First-principles data

Crystal & Space group & Theory & Frequency of the lowest Γ-point optical mode (negative values denote imaginary frequencies) [cm⁻¹] \\
\hline
Si5 Sn1 & P2/c & PET-OMat-S (machine-learned potential) & 83.09 \\